First-principles data

compound & space group & system & functional & ΔM_tot per vacancy [μB] \\
\hline
monoclinic Ba₁₉In₉N₉ & #12 & neutral V_N & DFT-r2SCAN & 0.00 \\